Calculated properties

| formula | symmetry | system | method | remark | energy of formation [eV] |
|---|---|---|---|---|---|
| La<sub>8</sub>Sb<sub>5</sub>Te | I-4 | V<sub>Sb</sub> (q = 0) defect (site 1 of 2), 28-atom simulation cell, with respect to the elemental phases | HSE06 | doubtful: it includes the strain energy of another functional's geometry | 4.05 |